1. HgZnO2 in R-3m: r²SCAN electronic permittivity by r2SCAN 6.24
2. Ca4CuB3N6 in Im-3m: r2SCAN+rVV10 bulk modulus 105 GPa
3. BaHf6Ta2Sb4S24 in C2/m: r²SCAN density 4.37 g/cm³, energy above competing phases 30 meV/atom, cohesive energy 4.99 eV/atom
4. AlRh2S4 in C2/m: r2SCAN+rVV10 bulk modulus 134 GPa
5. La3CTe in Pnma: GGA-PBEsol net magnetic moment 0.00 μB/atom
6. LuOF in P4/nmm: r²SCAN volume 12.6 Å³/atom
7. TlGa2AlAs4 in I-4: r²SCAN volume 24.5 Å³/atom
8. lead(IV) oxide in P-3m1: r²SCAN net magnetic moment 0.00 μB/atom
9. Mn7Ni5Al4 (210) in P-43m: r²SCAN surface energy 1.88 J/m2
10. La3Al5SiO14 in P3: r²SCAN shear modulus 47 GPa, Young's modulus 124 GPa
11. LuTiSi in I4/mmm: GGA-PBEsol density 7.40 g/cm³, energy above competing phases 38 meV/atom, states at Fermi level 1.25 per eV per atom
12. Y8As9S7 (001) in Pm: RPBE adsorption energy of H by RPBE -0.72 eV, adsorption energy of OH by RPBE -0.42 eV, adsorption energy of H less that of OH by RPBE -0.30 eV
13. TaTe2Cl6 in P-1, (110) surface: r2SCAN+rVV10 surface energy 0.16 J/m2
14. K16O7(O2) in I4/mmm: r²SCAN net magnetic moment 0.00 μB/atom
15. HfTi4N5 (310) in I4/m: r²SCAN surface energy 1.51 J/m2
16. Ti30N31 in P3m1: r²SCAN shear modulus 197 GPa, Young's modulus 483 GPa
17. ZnSiTeO6 in P312: r²SCAN hole self-trapping energy 0.75 eV, depth of the self-trapped hole's level 1.95 eV
18. ilmenite-type lithium metaarsenate, interstitial H atom (H_i): the study of a defect in DD-RSH-CAM (with r2SCAN+rVV10's lattice and size correction) interstitial hydrogen's donor level below the conduction-band bottom, by DD-RSH-CAM 2.13 eV, defect's acceptor level by DD-RSH-CAM, above the valence-band top 6.04 eV, defect's deepest level by DD-RSH-CAM, from the nearer band edge 2.13 eV, formation energy of interstitial H⁺ at the valence-band top, from H2 gas, by DD-RSH-CAM -3.90 eV
19. L12 FePd3 in Pm-3m: r²SCAN density 10.76 g/cm³, states at Fermi level 0.45 per eV per atom
20. MnCr3O6 (001) in P21: r²SCAN (remark: on (001), next to Cr and O) barrier to splitting gaseous H2 in r2SCAN 0.5 eV, barrier to splitting adsorbed H2 in r2SCAN 0.78 eV, transition-state energy for splitting H2 in r2SCAN 0.50 eV, energy of H2's fragments side by side in r2SCAN -0.08 eV
21. Sc3Ti13C8 in P-3m1: r²SCAN volume 13.8 Å³/atom
22. Pb2CdZnBr8 in I-4: r2SCAN+rVV10 density 5.63 g/cm³, energy above competing phases 35 meV/atom, cohesive energy 2.76 eV/atom
23. RbLa4InTe4 (113) in P2/m: r2SCAN+rVV10 work function 3.24 eV
24. W3Ge in P4/nmm, no spin: r²SCAN density 16.67 g/cm³, cohesive energy 6.89 eV/atom, states at Fermi level 0.20 per eV per atom
25. Pt4Be (100) in I4/m: r²SCAN surface energy 1.64 J/m2
26. ZnAl3GeN5 (100) in P21: r²SCAN surface energy 2.16 J/m2
27. Li2Ba2Mg2Al2GeSiN8 in C2: r²SCAN bulk modulus 115 GPa
28. tungsten(VI) oxide in P6mm: HSE calculated least direct gap 4.22 eV; vs measured: WO3 (P21/c): smallest direct gap = 3.5 eV (direct optical gap, photoelectrochemical)
29. SrCu2O2 in I41/amd: optB86b-vdW formation energy -1.51 eV/atom
30. Li4BaSb2 in R-3m: r2SCAN+rVV10 volume 24.6 Å³/atom
31. Cu2CoMnO4 in P2/m: r2SCAN+U volume 11.0 Å³/atom
32. Sr9Pb3Ir8O36 in R3: r²SCAN largest atomic moment 0.95 μB, magnetisation 0.00 T